Calculated properties

formula  space group  system  functional  effective mass of electrons [m_e]
ZnSiO3  R-3c  -  PBEsol  0.32
cadmium metaborate (CdB2O4)  I4/m  uniaxial [001] strain of -3.6%, laterally clamped  r2SCAN  0.59